Simulation summary

compound; system; functional; remark; stable charge across the gap of Ge [e]
a Ge dangling bond (backed by two Ge and one O) with added OH near the interface of GeO2 on Ge(001); 0.8 Å into the Ge from interface 1; HSE; "one site in one model; shallow levels aren't counted; a lower structure may be missing; the passivant also bonds to other atoms; its depth differs with its charge"; 0.00